1. Sc2Au2Al (P4/mbm): r2SCAN mean Bader basin volume (Sc) 10.9 Å³, mean Bader basin volume (Au) 28.2 Å³, mean Bader basin volume (Al) 18.6 Å³
2. Y6AuZn5 (Cmmm): r2SCAN mean Bader basin volume (Y) 17.2 Å³, mean Bader basin volume (Au) 33.4 Å³, mean Bader basin volume (Zn) 27.1 Å³
3. BaAu₄Al₈Si (I4/mmm): r2SCAN mean Bader basin volume (Ba) 24.1 Å³, mean Bader basin volume (Au) 37.1 Å³, mean Bader basin volume (Al) 8.5 Å³, mean Bader basin volume (Si) 29.7 Å³
4. RbSeH·H₂O (Cmc2₁): r2SCAN+rVV10 mean Bader basin volume (Rb) 29.6 Å³, mean Bader basin volume (O) 21.4 Å³, mean Bader basin volume (H) 3.9 Å³, mean Bader basin volume (Se) 40.2 Å³